Computed values

When Pu$_3$BaCs$_2$O$_{12}$ (P$\bar{1}$, triclinic) is calculated with r2SCAN+U, the Cs 5p orbital occupancy per atom is 5.9, the mean energy of the filled cesium 5p states measured from the valence band edge is -6.59 eV, the Ba 5p orbital occupancy per atom is 5.9, the mean energy of the filled barium 5p states measured from the valence band edge is -10.69 eV, the Pu 6d orbital occupancy per atom is 1.6 and the mean energy of the filled plutonium 6d states measured from the valence band edge is -3.49 eV.
We ran r2SCAN on Zn$_2$ScY$_3$ (Pmc2$_1$, orthorhombic) and found that its bulk elastic modulus is 58 GPa.
When PaTlGeO$_5$ (C2/c, monoclinic) is calculated with r2SCAN, the formation enthalpy is -2.51 eV per atom.
We ran r2SCAN+rVV10 on CdYTlCl$_6$ (P$\bar{3}$1c, trigonal) and found that its cell volume per atom is 30.3 Å³ per atom.
We ran r2SCAN+rVV10 on PbCa$_2$BaCl$_8$ (P2/m, monoclinic) and found that its first-neighbor distance r(Ca–Cl) is 2.71 angstrom, its first-neighbor distance r(Pb–Cl) is 2.86 angstrom and its first-neighbor distance r(Ba–Cl) is 3.02 angstrom.
When PdNi$_3$Ca$_2$Sb$_4$ (P$\bar{4}$m2, tetragonal) is calculated with r2SCAN, the Ni 3d orbital occupancy per atom is 9.0, the centre of gravity of the occupied Ni 3d states with respect to the Fermi energy is -1.88 eV, the Pd 4d orbital occupancy per atom is 9.4, the centre of gravity of the occupied Pd 4d states with respect to the Fermi energy is -3.43 eV, the Sb 5s orbital occupancy per atom is 1.7 and the centre of gravity of the occupied Sb 5s states with respect to the Fermi energy is -9.90 eV.
We ran r2SCAN on La2YAg2Al7 (R-3m) and found that its V$_{zz}$(Ag) is -3.64 ×10²¹ V/m² and its EFG asymmetry (Ag) is 0.00.
When PaGaF$_6$ (Fm$\bar{3}$m, cubic) is calculated with r2SCAN shifted to the HSE06 gap, the photon energy hν at the 10 per micron onset of direct absorption is 5.28 eV, the direct-transition absorption coefficient α(589 nm) is 0.00 per μm and the maximum theoretical PV efficiency for a 0.5-micrometer-thick absorber (direct absorption only) is 0.0 %.